Simulation summary

## FePd3 [I4/mmm]
r²SCAN results
density of states within about 0.4 eV of the Fermi level: 0.656 states/eV per atom
spin polarisation near the Fermi level: -40.42 %
largest spin moment on one atom: 3.570 μB
experiment: FePd3 (Cu3Au type, Pm-3m): ordered moment 2.72 μB (for Fe, ordered state)

## monoclinic GaSc₃Y₂N₆(100) [C2/m], film thickness 6.9 Å
vdW-DF2 results
ionization energy: 3.41 eV

## tetragonal Pt₂Fe(001) [I4/mmm], film thickness 17.0 Å
MS-B86bl results
net moment: 1.27 μB/atom

## trigonal Pb₂K₂AsSb(112̄0) [P3m1], film thickness 6.6 Å
PBEsol results
computed smallest direct gap: 0.428 eV

## monoclinic ZrO₂, Ru substituting for Zr, doped with 6.25% ruthenium
PBEsol results
net spin moment of the cell: 2 μB
largest spin moment on one atom: 1.177 μB

## monoclinic CuGe₂As₃ [Cc]
r²SCAN results
volume: 22.0 Å³/atom

## triclinic Ga₄In₃As₇ [P1], neutral Ga vacancy (site 4 of 4), 28-atom cell, chemical potentials of the pure elements
WC results
remark: doubtful: it includes the strain energy of another functional's geometry
defect formation energy: 3.10 eV

## rhombohedral Al₂GaInO₆ [R3m], Zn substituting for Ga, substitution level 1/4
r²SCAN results
substitution energy: 2.99 eV

## tetragonal CaSrGe(100) [P4/nmm], film thickness 12.2 Å
HSE06 results
ionization energy: 2.97 eV

## cubic SnAg₇ [Fm3̄m], Ge substituting for Sn, substitution level 1/4
r²SCAN results
remark: doubtful
density of states within about 0.4 eV of the Fermi level: 0.282 states/eV per atom

## tetragonal AuPtRhTi(100) [I4̄m2], film thickness 9.9 Å
r²SCAN results
surface energy: 2.16 J/m2

## trigonal Bi₂Hg(101̄0) [P3̄m1], film thickness 3.9 Å
r2SCAN+D3(BJ)+SOC results
density of states within about 0.2 eV of the Fermi level: 0.431 states/eV per atom

## In4HgSeTe2 [P2/m], neutral Se vacancy, 32-atom cell, from the pure elements
PET-OMat-S (machine-learned potential) results
defect formation energy: 1.05 eV

## monoclinic AuK₂Rb₂Br₂Cl [P2/m]
PBEsol results
energy of formation: -1.42 eV/atom

## trigonal W₅V₂C₂N₅ [P3m1], Ti substituting for W (site 3 of 5), doped with 20% titanium
vdW-DF3-opt2 results
density of states within about 0.4 eV of the Fermi level: 0.445 states/eV per atom

## Zn2GeTe4 [I-42m], (101) surface, 21.3 Å film
PBEsol results
surface energy: 0.30 J/m2

## monoclinic CoTeBr [Cm]
evGW0@r2SCAN results
computed widest gap near the Fermi level: 1.732 eV
computed gap between filled and empty levels: 1.732 eV

## tetragonal CuRuCaSi₂(100) [I4̄m2], film thickness 8.0 Å
N12 results
density of states within about 0.2 eV of the Fermi level: 0.628 states/eV per atom

## Cr3Si-type AlNb₃, Y substituting for Nb, substitution level 1/24
HSE06 results
substitution energy: 0.91 eV

## NiS₂, Ir substituting for Ni in a sheet, substitution level 1/8
r2SCAN+rVV10 results
substitution energy: 1.31 eV

## tetragonal Ni₂SrSb₂(100) [P4/nmm], film thickness 6.7 Å
HSE06 results
computed band gap: 0.00 eV

## CsRb2Au3As2 [R-3m]
OFR2 results
volume: 29.9 Å³/atom

## orthorhombic AlMgAu₄Pd₆ [Amm2]
PBEsol results
density of states within about 0.4 eV of the Fermi level: 0.350 states/eV per atom
energy of mixing from Pd3Au2Al and Pd3Au2Mg in the Cmmm structure: -1.826 meV/atom

## Hf5S8Se2 [C2/m]
rVV10 results
hole mass (harmonic mean over directions): 0.708 m_e
shear modulus (Hill average): 24.70 GPa
Young's modulus (Hill average): 60.92 GPa
Poisson's ratio (Hill average): 0.233

## NaAgCdSe2 [P3m1]
PET-MAD-S 1.6 (machine-learned potential) results
energy of formation: -0.75 eV/atom

## orthorhombic FeEuO₃(100) [Pnma], film thickness 10.7 Å
HSE06 results
remark: not the ground state; doubtful: it includes the strain energy of another functional's geometry
surface energy: 0.78 J/m2

## KUF6 [R-3], (11-20) surface, 7.7 Å film
EV93 results
largest spin moment on one atom: 1.073 μB

## cubic Fe₁₁Si₅ [Pm3̄m]
LDA results
density of states within about 0.4 eV of the Fermi level: 0.818 states/eV per atom
largest spin moment on one atom: 2.702 μB

## trigonal BiRhBaO₆ [P312]
SevenNet-l3i5 (machine-learned potential) results
lowest optical phonon at the zone centre (negative if imaginary): 83.44 cm⁻¹

## NiPdAuZn3 [I4/mmm]
PBEsol results
remark: doubtful: the cell and its end members may not have kept one structure
energy of mixing from NiAu2Zn3 and NiPd2Zn3 in the P4/mmm structure: -6.247 meV/atom

## monoclinic GaCs₃P₂ [P2₁/c], Si substituting for Ga (site 1 of 2), substitution level 1/8
PBEsol results
substitution energy: 0.39 eV

## tetragonal Ni₂PdPtFe₂(101) [P4/mmm], film thickness 5.1 Å
r²SCAN results
net moment: 1.47 μB/atom